DFT results

La4SbTe4Th in I4/m, No. 87, (110) face by r2SCAN+rVV10 → surface energy 0.79 J/m2
NTi4 in C2/m, No. 12, (001) face by r2SCAN → surface energy 2.10 J/m2